With r²SCAN+rVV10 on rev-vdW-DF2 geometries, we obtain for an ordered monolayer of the alcohol C12H26O (R-OH → RO* + ½ H2, R = dodecyl) on pristine Cu(111) (coverage 3.64 molecules nm⁻², 1 per surface cell) (remark: not checked against measurements) a reaction energy per molecule (from the uncoated surface and the gas, negative if favourable) of -1.39 eV and a work function of the uncoated surface of 4.95 eV.